Mo (Im-3m, cubic), pair of substitutional copper (replacing molybdenum) and interstitial boron atoms, 108-site supercell, pair separation 3.51 Å, 2 common host neighbors, B coordinated by 6 Mo | RPBE on rescaled r2SCAN geometries (remark: not checked against measurements; the interaction reaches far, so further shells and periodic images may matter) | binding energy Eb (positive values indicate an attractive interaction): 0.117 eV
amorphous 1:1:4 indium-gallium-zinc oxide, O atom (neighbours Ga at 1.86 Å (which has 3 O), Zn at 1.94 Å (4 O), In at 2.05 Å (6 O); 3.19 Å from the defect) at an O vacancy holding one H (charge -1; as H on metal; the missing O was bonded to 1 Ga and 2 Zn; nearest metals Zn at 1.4 Å, Ga at 1.8 Å, Zn at 2.0 Å, Zn at 3.4 Å and In at 3.6 Å) | LAK on r2SCAN geometries (remark: such values missed their lab check; a learned potential made the glass; it may ionize in a larger cell; metals trap two of the electrons, and in HSE06 such forms are almost never as stable as charge +1) | electric quadrupole coupling constant C_Q of the O-17 nucleus: 4.62 MHz | ηQ: 0.85
sapphire (Al2O3), pair made of a gallium atom occupying an aluminum lattice site and a gallium atom occupying an aluminum lattice site, charge +1, spin 1/2, about C1 symmetry, nucleus: Ga with 6 O at 1.87 to 2.15 Å, part of the defect, 2.15 Å from the atom with the most spin | PBEsol on HSE06 geometries | ⁶⁹Ga nuclear quadrupole coupling eQV_zz/h: 16.2 MHz | atomic spin population (Voronoi partitioning): -0.002 electrons
TiN (100) (bare starting surface, added hydrogen coverage 11.2 nm⁻²), recoil ejection of TiH from the surface, outward-normal kick to the whole TiH group, 4 Ti-N and 1 Ti-H bonds to the surface, Ti 2.67 Å below the highest atom, 0.71 nm² cell, 0 K | r²SCAN (remark: not checked against measurements) | frozen-fragment dissociation energy for loss of neutral TiH: 7.94 eV
aqueous conversion of [Ba(H2O)9]²⁺ (tricapped trigonal prismatic, singlet) to [Ba(H2O)7]²⁺ (capped trigonal prismatic, singlet), stoichiometry completed with H₂O(l) | PBE0-D3(BJ)/SMD//B3LYP-D4 with no outer waters (remark: not checked against measurements) | standard Gibbs energy change at 25 °C: -2.9 kJ mol⁻¹
Ge(001)-(2×1):H surface (termination intact outside the sites involved), band of the symmetric stretch of H bonded to B and Ge (mixed with the antisymmetric stretch of H bonded to B and Ge; one mode per cell) at the reacting site after the step B2H6(g) → BH3* + BH3(g) (at the two atoms of one dimer (bare Ge and bare Ge)), supercell cross-section 2.6 nm² | r2SCAN+rVV10 (remark: not checked against measurements; the product may have lower forms) | infrared band strength per cell for out-of-plane polarisation: 8.0 km/mol
H at the Σ5 (310)[001] symmetric tilt grain boundary in bcc W, interstitial, 3.15 solute atoms per nm² | r2SCAN + Landauer transport (remark: this method missed its lab check on pure metals' clean boundaries; may not be converged) | increase in resistance-area product over the clean boundary: -0.040 fΩ m² | RA: 1.09 fΩ m² | mean electron reflection probability: 48.8 % | area-normalised Landauer conductance, G/A: 0.4461 ×10¹⁵ S/m²
aqueous cleavage of the Si-C bond of Si(OH)3-CF3 (a cluster model of a low-k film, as made or after a plasma) by OH⁻, microsolvated by 3 extra waters, 1 mol/L etchant, associative route | LC-ωPBE-D3(BJ)/SMD//B3LYP-D4 (remark: this method missed its lab check) | relative Gibbs energy of the pre-reactive complex (25 °C, separated reactants as zero): -26.9 kJ mol⁻¹ | relative Gibbs energy of TS1 (Si-O bond forming and H transfer, 25 °C, separated reactants taken as zero): 24.4 kJ mol⁻¹ | G_rel of the intermediate (adduct, 25 °C, separated reactants as reference): -30.5 kJ mol⁻¹ | ΔG(isolated reactants → transition state 2) for Si–C cleavage accompanied by H transfer at 25 °C: 18.4 kJ mol⁻¹ | G(product complex) − G(separated reactants) at 25 °C: -121.5 kJ mol⁻¹
InSb (space group F-43m) doped with 9.0×10²⁰ cm⁻³ Cd occupying 6.25% of the In sublattice, periodically repeated neutral impurity, at the pure host's r2SCAN+rVV10 lattice constants, SOC not included | TASK on r2SCAN geometries (remark: not checked against measurements) | E_VBM − EF of the pure host at equal hole concentration with a homogeneous compensating background charge: 0.322 eV
dissociation of adsorbed SiH4 into SiH3* and H* on Ir(211) bearing 1.6 hexafluoroacetylacetonate per nm², 1.82 nm² cell, hfac: hexafluoroacetylacetonate | r2SCAN+rVV10//rev-vdW-DF2 (remark: the same calculation in rev-vdW-DF2 missed its lab check on clean surfaces' barriers; the saddle is mainly another motion than the bond's breaking; a reactant or product has no intact minimum) | apparent activation energy relative to the gas-phase reactant: -0.19 eV
BF3/monoclinic HfO2(001) adsorption system, bare surface, non-dissociative adsorption, θ = 0.95 nm⁻² | r2SCAN+rVV10 (remark: partly dissociated, with a bond stretched by over 18%; the surface is metastable, as it has a lower form; at best metastable, as a reacted form is lower in r2SCAN+rVV10; a bond of the surface opens) | deformation energy of the substrate: 1.06 eV | E(adsorbate in adsorbed geometry) − E(relaxed free adsorbate): 3.06 eV | adsorbate-surface interaction energy E_int at the adsorbed geometry: -7.23 eV | nonlocal vdW term of the adsorption energy: -0.26 eV | ΔZPE of adsorption: 0.02 eV | ω_max of the adsorbate (harmonic): 1356 cm^-1
gaseous GeF4(PMe3), name: tetrafluoro(trimethylphosphine)germanium | G0W0@ωB97X-D3(BJ)//ωB97X-D3(BJ) | negative of the energy of occupied level 13 relative to vacuum, counted from the highest, degenerate levels grouped: 19.9 eV
aqueous [Hf(C2H4NO2)(OH)(H2O)4]²⁺, pentagonal bipyramidal, singlet, ligand bound by 1 O on N and 1 carbonyl O, protonated at amide N; ligand, in any protonation state: acetohydroxamate | ωB97M-V/SMD//B3LYP-D4 with 12 explicit outer waters | intrinsic atomic orbital charge summed over the explicit outer waters: 0.55 e
AlGa3P4 (P-43m, cubic), boron atom occupying a gallium lattice site, atomically ordered alloy | DD-RSH-CAM | only stable charge state q: 0.00 e
zincblende Zn0.67Mg0.33O with 12.5% In and 6.25% charge-compensating vacancies on the cation sublattice, 0 GPa, Zn23Mg16In6O48 quasirandom supercell, single configuration | GGA-PBEsol (remark: the same calculation in HSE06 missed its lab check) | calculated E_gap (counting any defect levels): 0.8 eV
aqueous cleavage of the Si-N bond of Si(OSi(OH)3)(OH)2-NHSiH3 (a cluster model of nitride with silica on it) by HF, microsolvated by 3 extra waters, 1 mol/L etchant, associative route | LC-ωPBE-D3(BJ)/SMD//B3LYP-D4 (remark: this method missed its lab check) | relative Gibbs energy of the pre-reactive complex (25 °C, separated reactants as zero): 19.9 kJ mol⁻¹
h-BN, pair made of a beryllium atom occupying a boron lattice site and a silicon atom occupying a boron lattice site, at the measured lattice, charge +1, spin 1/2, about C1 symmetry, nucleus: N with 2 B at 1.45 to 1.46 Å and 1 Be at 1.58 Å, with the most spin | r2SCAN on HSE06 geometries | ¹⁴N quadrupole coupling constant e²qQ/h: 4.19 MHz | atomic spin population (Voronoi partitioning): 0.426 electrons
amorphous gallium zinc oxide with an atomic Ga:Zn ratio of 2:1, O atom (neighbours Zn at 1.90 Å (which has 4 O), Zn at 1.92 Å (4 O), Zn at 2.02 Å (5 O), Zn at 2.16 Å (5 O); 3.2 Å from the defect) at interstitial H (charge -1; as H on metal; nearest metals Zn at 1.7 Å, Ga at 1.7 Å, Ga at 3.2 Å, Ga at 3.3 Å and Ga at 3.4 Å) | LAK ΔSCF on r2SCAN geometries (remark: not checked against measurements; a learned potential made the glass; usually not the lowest form at this charge; includes a lasting rearrangement of the glass; without the cell's charged background, about 0.2 eV higher per unit of positive charge) | O 1s BE shift vs. mean O BE of the defect-free film: -0.62 eV
MgZnSe2 (P-4m2), Si on Zn's site, an ordered alloy | r2SCAN+rVV10 with HSE06 band edges (remark: the host's gap may be too narrow) | (0/+2) transition level above the valence band: 1.86 eV | (0/+2) transition level below the conduction band: 1.08 eV
tetragonal TiPbO3 (P4mm, tetragonal), gold atom occupying a titanium lattice site | G0W0@r2SCAN + r2SCAN relaxation energies (remark: spin-orbit coupling matters here, and is left out; less sure for a partly filled d or f shell; the host's gap is unsure; not converged with the cell's size; not checked against measurements) | (-3/-1) transition level above the valence band: 1.32 eV
cubic Y2O3 (Ia-3, cubic), pair made of a germanium atom occupying an yttrium lattice site and a hydrogen interstitial, charge -1, spin 1/2, on the Y site with 6 O at a mean 2.28 Å, about C1 symmetry, nucleus: O with 1 Ge at 1.93 Å and 3 Y at 2.24 to 2.41 Å, 1.93 Å from the atom with the most spin | r2SCAN on HSE06 geometries (remark: this charge is never the stable one; in a test radical the isotropic part was over 25% off the all-electron value) | ¹⁷O isotropic hyperfine coupling constant: -10.6 MHz | electron–nuclear dipolar coupling constant T for ¹⁷O (A∥ = A_iso + 2T): -7.99 MHz
amorphous 1:4:1 indium-gallium-zinc oxide, O atom (neighbours Ga at 1.85 Å (which has 4 O), Ga at 1.91 Å (5 O), Ga at 2.05 Å (5 O); 2.34 Å from the defect) at an O vacancy (charge +2; the missing O was bonded to 1 In and 2 Ga; nearest metals Ga at 2.1 Å, Ga at 2.3 Å, Ga at 2.5 Å, In at 2.9 Å and Ga at 2.9 Å), convolved with a 1 eV broadening function, energies calibrated on the observed peak of ZnO | r2SCAN with a full core hole (remark: not checked against measurements; a learned potential made the glass) | oxygen K-edge photoabsorption cross section at peak 1 of 3: 1.18 Mb | σ_peak (O K-edge, 2nd of 3 peaks): 0.76 Mb | photoabsorption cross-section σ at the 3rd of 3 O K-edge peaks: 0.75 Mb
the aqueous cleavage of the Si-N bond of SiF3-N(SiH3)2 (a cluster model of silicon nitride) by water, 1 further explicit water, in pure water, associative path | r2SCAN-D4/SMD//B3LYP-D4 (remark: this method missed its lab check; the change with temperature is unreliable; ωB97M-V's Si-N barriers are far below those from measured etch rates) | common logarithm of the transition-state theory (TST) rate per bond per second in pure water at 80 °C: 3.7 | common logarithm of the transition-state theory (TST) rate per bond per second in pure water at 160 °C: 3.8
iodine-doped P6₃mc ZnO with 1.39% substitution on the oxygen sublattice (5.9×10²⁰ dopant atoms/cm³), periodically repeated neutral dopants, lattice constants fixed at the undoped r2SCAN values, no SOC | TASK on r2SCAN geometries (remark: not checked against measurements) | impurity scattering potential for electrons (rms matrix element times cell volume) at q = 0.40 Å⁻¹ and 0.54 eV from the conduction band edge: 98 eV Å³